Vanadium (V, which isn't a vacancy) on Ti's site in rutile TiO2 (space group P42/mnm) (charge -1, spin 1, about D2h symmetry, nucleus: Ti with 6 O at 1.93 to 2.00 Å, 3.57 Å from the atom with the most spin, mean of 4 alike) was studied in PBEsol on HSE06 geometries (remark: hardly checked against measurements for such a metal), where its ⁴⁷Ti isotropic hyperfine coupling constant equals -0.35 MHz and its ⁴⁷Ti anisotropic hyperfine coupling b (A∥ = a + 2b) equals -0.20 MHz.
Within DD-PBE0 on HSE06 geometries, the titanium-zinc pair (Ti$_\text{Al}$–Zn$_\text{Al}$) in 2H-AlN (charge +1, spin 1/2, about Cs symmetry, nucleus: Ti with 4 N at 1.89 to 1.93 Å, part of the defect, 4.95 Å from the atom with the most spin) (remark: transition-metal guests' couplings missed their lab check) is found to have a ⁴⁷Ti isotropic hyperfine coupling constant of -2.14 MHz and a ⁴⁷Ti anisotropic hyperfine coupling b (A∥ = a + 2b) of -0.20 MHz.